compound	symmetry	theory	result
C6H8Cl8N4Pt	Pnnm	r2SCAN + spin-orbit coupling	SOC-induced valence-band spin splitting 0.00 meV; valence-band spin-splitting coefficient α 0.00 eV Å; spin-splitting energy ΔE (CB) 0.00 meV; spin-splitting parameter α of the conduction band 0.00 eV Å
Y3O2N	Pnma	r2SCAN	L* 94; a* value -3; yellowness (b*) 17; CIE 1976 a,b chroma 17